{"formula": "amorphous HfO2 bearing 6.7 fluorine atoms per square nanometer", "case": "bis(cyclopentadienyl)ruthenium adsorbed, 1.19 nm² cell", "xc": "rev-vdW-DF2//r²SCAN+rVV10", "remark": "not checked against measurements; one patch of a glass that a learned potential made; the slab has a lower form", "molecular adsorption energy, E(surface + molecule) − E(surface) − E(molecule) [eV]": -0.86}